| Formula | Symmetry | System | Theory | Result |
|---|---|---|---|---|
| CuPt-ordered In$_2$AsSb | - | - | DFT-PBE | density of electronic states g(E) within roughly 0.4 eV on either side of the Fermi level 0.066 states/eV per atom |
| HfZrO4 | P-4m2 | neutral O vacancy (next to 2 Zr), 24-atom cell, from the pure elements | DFT-PBEsol | defect formation enthalpy ΔH$_f$ 6.06 eV |